formula  symmetry  system  observed  functional  remark  surface energy σ [J/m2]
GeSiN2O  Cc  (010) surface, 11.3 Å film  -  MS1  doubtful: it includes the strain energy of another functional's geometry  1.9
orthorhombic Zr$_2$Ni$_2$In  Cmmm, no. 65  (110)-oriented surface, 7.5 Å thick film  -  r2SCAN+rVV10  -  2.3
cubic Ca$_2$AgIn  Fm$\bar{3}$m, no. 225  (110)-oriented surface, 5.3 Å thick film  -  r2SCAN meta-GGA  -  0.6
tetragonal Mg$_7$Sn  I4/mmm, no. 139  (100)-oriented surface, 8.9 Å thick film  -  optB88-vdW  doubtful: it includes the strain energy of another functional's geometry  0.8
Y4PdZn2Al  R-3m  (10-10) surface, 7.2 Å film  -  DFT (PBEsol)  -  1.3
orthorhombic TiV$_5$W$_6$  Immm, no. 71  (001)-oriented surface, 13.0 Å thick film  -  HSE06 hybrid DFT  doubtful: it includes the strain energy of another functional's geometry  3.2
rhombohedral Cr$_2$RhN  R3m, no. 160  (11$\bar{2}$0)-oriented surface, 4.0 Å thick film  -  DFT (PBEsol)  -  2.8
tetragonal Fe$_7$Ir  I4/mmm, no. 139  (100)-oriented surface, 8.0 Å thick film  -  HSE06 hybrid DFT  doubtful: it includes the strain energy of another functional's geometry  2.3
rhombohedral CdGaSbSe  R3m, no. 160  (11$\bar{2}$0)-oriented surface, 19.4 Å thick film  -  PET-OMAD-S (machine-learned potential)  -  0.4
hcp Co  P63/mmc  (0001) surface, 13.9 Å film  Co (β (HCP), P63/mmc): mean surface energy = 2.1 J/m²  r2SCAN meta-GGA  -  2.3
orthorhombic TiCo  Cmcm, no. 63  (001)-oriented surface, 7.9 Å thick film  -  DFT-LDA  doubtful: it includes the strain energy of another functional's geometry  2.6
Na2Ta2SeS3  P3m1  (11-20) surface, 5.1 Å film  -  r2SCAN meta-GGA  doubtful: it includes the strain energy of another functional's geometry  1.1
InAuNiSn  C2/m  (010) surface, 6.2 Å film  -  r2SCAN meta-GGA  -  1.0
Ca3Pt2Au  Cmmm  (100) surface, 9.8 Å film  -  PET-MAD-S 1.6 (machine-learned potential)  -  0.7
tetragonal Ni$_8$Al  I4/mmm, no. 139  (001)-oriented surface, 5.2 Å thick film  -  HSE06 hybrid DFT  doubtful: it includes the strain energy of another functional's geometry  1.7
hexagonal ordered Sc$_2$CS$_{0.5}$Se$_{0.5}$  P$\bar{6}$m2, no. 187  (11$\bar{2}$0)-oriented surface, 8.6 Å thick film  -  MACE-MPA-0 (machine-learned potential)  -  1.6
InAu2Sb  P4/mmm  (110) surface, 5.6 Å film  -  DFT (PBEsol)  -  0.5
SrPdCuGe2  I-4m2, tetragonal  (100) facet, 8.6 Å film  -  HSE06 hybrid DFT  doubtful: it includes the strain energy of another functional's geometry  1.0
tetragonal TaRh$_2$  I4$_1$/amd, no. 141  (101)-oriented surface, 7.6 Å thick film  -  optB86b-vdW  doubtful: it includes the strain energy of another functional's geometry  3.1
orthorhombic Ni$_4$Al  Imma, no. 74  (001)-oriented surface, 11.9 Å thick film  -  HSE06 hybrid DFT  doubtful: it includes the strain energy of another functional's geometry  1.8
tetragonal Ta$_2$MoCo  P4/mmm, no. 123  (110)-oriented surface, 6.7 Å thick film  -  SG4  doubtful: it includes the strain energy of another functional's geometry  2.8
Sr3Zn2Sn4  C2/m  (010) surface, 9.3 Å film  -  HISS  doubtful: it includes the strain energy of another functional's geometry  0.7
rhombohedral SrCaNF  R3m, no. 160  (11$\bar{2}$0)-oriented surface, 9.0 Å thick film  -  HSE06 hybrid DFT  -  1.1
BaInSb  Pnma  (001) surface, 9.9 Å film  -  HSEsol  doubtful: it includes the strain energy of another functional's geometry  0.5